ZrTiSi2 [P21/m] by PET-OMat-S (machine-learned potential) => atomic volume 16.4 Å³/atom
Sr$_{2}$CaIn$_{3}$Bi$_{6}$ [C2/m] by SOGGA11 => atomic volume 31.4 Å³/atom
Pd$_{5}$IrAg$_{2}$ [P2/m] by HSE06 => atomic volume 15.3 Å³/atom
Ga2 S1 Se1 Te1 [Cc] by r²SCAN => atomic volume 29.0 Å³/atom